amorphous InGaZnO₄ with a low mass density of 5.24 g cm⁻³, Zn atom (bonded to 4 O at 1.96 to 2.01 Å), quenched sample no. 7, free of defects; r2SCAN with semicore states (remark: such values missed their lab check; a learned potential made the glass; the sign means little, as η is near 1); ⁶⁷Zn C_Q -16.5 MHz
amorphous In-Ga-Zn-O (In:Ga:Zn = 3:1:1), Zn atom (bonded to 4 O at 1.89 to 2.17 Å), quenched sample no. 3, free of defects; DFT-r2SCAN (remark: such values missed their lab check; a learned potential made the glass); ⁶⁷Zn C_Q 32.1 MHz; asymmetry parameter η of the electric field gradient tensor 0.41
amorphous In-Ga-Zn oxide (In:Ga:Zn = 1:1:2), Zn atom (bonded to 5 O at 1.92 to 2.33 Å), defect-free, quenched sample 3; r2SCAN with semicore states (remark: such values missed their lab check; a learned potential made the glass); ⁶⁷Zn C_Q -37.3 MHz
amorphous In-Ga-Zn oxide (In:Ga:Zn = 4:2:3), Zn atom (bonded to 4 O; 2.73 Å from the defect) at an O vacancy holding two H (charge 0; as two H on metals; the missing O was bonded to 3 In; nearest metals In at 1.9 Å, In at 2.2 Å, In at 2.3 Å, Zn at 2.9 Å and Zn at 3.2 Å); HSE06 on r2SCAN geometries (remark: such values missed their lab check; a learned potential made the glass); ⁶⁷Zn C_Q -15.8 MHz